We ran r2SCAN meta-GGA on stannite Cu₂CdSnS₄ (No. 121) (temperature: 300, doping: 20) and found that its computed CBM − VBM energy difference with spin-orbit interaction (negative for overlap) is 0.26 eV.